DFT results

- monoclinic hafnium dioxide (P21/c), point defect P_{Hf}, charge +1, atom: Hf with 6 O at 1.97 to 2.24 Å, 4.0 Å from the defect: r²SCAN ΔSCF (remark: such values missed their lab check, which had only other elements; the frozen core may make Hf's shifts 10 to 20% too large) Hf 4f core-level binding energy shift from the defect-free crystal 0.19 eV, initial-state term of ΔE_B(Hf 4f) (defective minus perfect crystal) 0.18 eV, final-state contribution to the Hf 4f core-level shift relative to the perfect crystal 0.01 eV